We ran r2SCAN+D3(BJ) on a two-dimensional crystal of 1T-SnSSe (2 layers) (remark: doubtful) and found that its electron affinity χ is 5.56 eV.